{"formula": "a-SiO₂ (4.1 OH/nm²)", "case": "band of the twist of CH2 bonded to C and N (mixed with the wag of CH2 bonded to C and N; one mode per cell) at the reacting site after the step O-H* + (O)2Hf(NEtMe)2* → (O)3Hf(NEtMe)* + HNEtMe (earlier: Hf(NEtMe)4 binds at O-H and loses NEtMe as HNEtMe, then the grafted group loses NEtMe as HNEtMe to another O-H), simulation cell of 1.5 nm²", "xc": "DFT (PBEsol)", "remark": "not checked against measurements; one small patch, and a learned potential made the glass; the product may have lower forms; rough, from few k-points", "I_IR per cell (in-plane, x + y) [km/mol]": 10}